- HfAuCuIn (F-43m, cubic): SevenNet-0 (machine-learned potential) volume 18.0 Å³/atom
- Ba2InBiO6 (P4/mmm), P4/mmm order with 67% unlike pairs: DFT (r2SCAN) density 7.532 g/cm³, mean distance to the nearest neighbour 2.274 Å